Computed values

[r2SCAN+rVV10] monoclinic K3PaU2As6 (C2/m): occupation n_3p per K atom = 6.0, DOS-weighted average of E − E_VBM over occupied K 3p states = -13.70 eV, occupation n_6d per Pa atom = 2.9, occupation n_5f per Pa atom = 1.6, DOS-weighted average of E − E_VBM over occupied Pa 5f states = -0.63 eV, occupation n_6d per U atom = 2.7
[r2SCAN+rVV10] trigonal CaMn8S16 (P-3m1): occupation n_3d per Mn atom = 5.2, occupied Mn 3d band center relative to the Fermi level = -4.07 eV, occupation n_3p per S atom = 4.6, occupied S 3p band center relative to the Fermi level = -3.72 eV
[r²SCAN] hexagonal Ba2Cu6As3 (P-62m): occupation n_4p per As atom = 4.5, occupied As 4p band center relative to the Fermi level = -3.08 eV
[r²SCAN] trigonal Zr8Sn4CN3 (P-3m1): occupation n_4d per Zr atom = 2.9, occupied Zr 4d band center relative to the Fermi level = -2.97 eV, occupation n_5s per Sn atom = 1.4, occupied Sn 5s band center relative to the Fermi level = -7.85 eV, occupation n_5p per Sn atom = 2.8, occupied Sn 5p band center relative to the Fermi level = -3.30 eV
[r²SCAN] orthorhombic Ba6ZnIn5 (Cmmm): occupation n_5p per In atom = 2.7, occupied In 5p band center relative to the Fermi level = -0.96 eV
[r2SCAN+rVV10] Na3Ce2USe6 (C2/m): occupation n_4p per Se atom = 4.7, DOS-weighted average of E − E_VBM over occupied Se 4p states = -3.16 eV
[r²SCAN] tetragonal Zr4Co3Al16 (P4/mmm): occupation n_4d per Zr atom = 3.4, occupied Zr 4d band center relative to the Fermi level = -2.80 eV, occupation n_3d per Co atom = 8.2, occupied Co 3d band center relative to the Fermi level = -2.17 eV, occupation n_3p per Al atom = 2.2, occupied Al 3p band center relative to the Fermi level = -3.96 eV
[r2SCAN+U] monoclinic Co7(TeO3)4Br6 (C2/c): occupation n_3d per Co atom = 7.2, DOS-weighted average of E − E_VBM over occupied Co 3d states = -2.81 eV, occupation n_5s per Te atom = 1.4, DOS-weighted average of E − E_VBM over occupied Te 5s states = -8.75 eV, occupation n_5p per Te atom = 1.9, DOS-weighted average of E − E_VBM over occupied Te 5p states = -4.63 eV
[r²SCAN] orthorhombic Sr2Rh2Zn (Immm): occupation n_4d per Rh atom = 8.9, occupied Rh 4d band center relative to the Fermi level = -1.65 eV, occupation n_3d per Zn atom = 10, occupied Zn 3d band center relative to the Fermi level = -6.95 eV
[r²SCAN] Co2Al2Ge (P-3m1): occupation n_3d per Co atom = 8.1, occupied Co 3d band center relative to the Fermi level = -1.69 eV, occupation n_3p per Al atom = 2.2, occupied Al 3p band center relative to the Fermi level = -3.75 eV, occupation n_4s per Ge atom = 1.3, occupied Ge 4s band center relative to the Fermi level = -9.54 eV
[r2SCAN+rVV10] triclinic C2H6N4S (P-1): occupation n_3p per S atom = 4.4, DOS-weighted average of E − E_VBM over occupied S 3p states = -1.67 eV
[r2SCAN+rVV10] orthorhombic Rb2Au2SeS (Amm2): occupation n_4p per Rb atom = 6.0, DOS-weighted average of E − E_VBM over occupied Rb 4p states = -11.07 eV, occupation n_5d per Au atom = 9.6, DOS-weighted average of E − E_VBM over occupied Au 5d states = -3.42 eV, occupation n_4p per Se atom = 4.9, DOS-weighted average of E − E_VBM over occupied Se 4p states = -2.40 eV
[r²SCAN] tetragonal Cu2O2F (I4/mmm): occupation n_3d per Cu atom = 9.0, occupied Cu 3d band center relative to the Fermi level = -2.99 eV, occupation n_2p per O atom = 5.1, occupied O 2p band center relative to the Fermi level = -3.87 eV, occupation n_2p per F atom = 5.7, occupied F 2p band center relative to the Fermi level = -3.71 eV
[r2SCAN+U] monoclinic KMn(SO4)2 (C2/m): occupation n_2p per O atom = 4.9, DOS-weighted average of E − E_VBM over occupied O 2p states = -3.33 eV
[r2SCAN+rVV10] AgMnTe3 (C2/c): occupation n_5p per Te atom = 4.4, occupied Te 5p band center relative to the Fermi level = -3.14 eV
[r²SCAN] tetragonal CaSeO4 (calcium selenate) (I41/amd): occupation n_4p per Se atom = 1.4, DOS-weighted average of E − E_VBM over occupied Se 4p states = -5.18 eV, occupation n_2p per O atom = 5.0, DOS-weighted average of E − E_VBM over occupied O 2p states = -1.99 eV
[r²SCAN] tetragonal LaZr2Cu (P4mm): occupation n_5d per La atom = 2.5, occupied La 5d band center relative to the Fermi level = -1.41 eV, occupation n_4f per La atom = 0.2, occupied La 4f band center relative to the Fermi level = -1.02 eV, occupation n_4d per Zr atom = 3.1, occupied Zr 4d band center relative to the Fermi level = -1.50 eV
[r²SCAN] Tm5Co4Ge10 (P4/mbm): occupation n_5d per Tm atom = 2.2, occupied Tm 5d band center relative to the Fermi level = -3.07 eV, occupation n_3d per Co atom = 8.0, occupied Co 3d band center relative to the Fermi level = -1.76 eV, occupation n_4s per Ge atom = 1.4, occupied Ge 4s band center relative to the Fermi level = -8.84 eV
[r²SCAN] orthorhombic Y2Ga2Sn (Cmmm): occupation n_4d per Y atom = 2.1, occupied Y 4d band center relative to the Fermi level = -2.11 eV, occupation n_4s per Ga atom = 1.0, occupied Ga 4s band center relative to the Fermi level = -7.20 eV, occupation n_4p per Ga atom = 2.4, occupied Ga 4p band center relative to the Fermi level = -3.03 eV
[r²SCAN] cubic CaLaRh4 (F-43m): occupation n_5d per La atom = 2.3, occupied La 5d band center relative to the Fermi level = -2.38 eV, occupation n_4f per La atom = 0.2, occupied La 4f band center relative to the Fermi level = -1.63 eV, occupation n_4d per Rh atom = 8.3, occupied Rh 4d band center relative to the Fermi level = -2.17 eV
[r2SCAN+rVV10] triclinic TlC6OF5 (P-1): occupation n_6s per Tl atom = 1.9, DOS-weighted average of E − E_VBM over occupied Tl 6s states = -3.47 eV, occupation n_6p per Tl atom = 0.5, DOS-weighted average of E − E_VBM over occupied Tl 6p states = -4.14 eV, occupation n_2p per C atom = 2.3, DOS-weighted average of E − E_VBM over occupied C 2p states = -6.36 eV
[r²SCAN] tetragonal LaMgNiGe2 (P4/nmm): occupation n_4s per Ge atom = 1.5, occupied Ge 4s band center relative to the Fermi level = -8.59 eV, occupation n_4p per Ge atom = 3.2, occupied Ge 4p band center relative to the Fermi level = -2.68 eV
[r²SCAN] tetragonal CrRh4AuGa2 (P4/mmm): occupation n_4s per Ga atom = 1.2, occupied Ga 4s band center relative to the Fermi level = -6.98 eV, occupation n_4p per Ga atom = 2.2, occupied Ga 4p band center relative to the Fermi level = -3.83 eV
[r2SCAN+rVV10] tetragonal AgInSnSe4 (I-4): occupation n_4d per Ag atom = 9.8, DOS-weighted average of E − E_VBM over occupied Ag 4d states = -2.97 eV, occupation n_5s per In atom = 1.0, DOS-weighted average of E − E_VBM over occupied In 5s states = -6.01 eV, occupation n_5p per In atom = 1.6, occupation n_5s per Sn atom = 1.3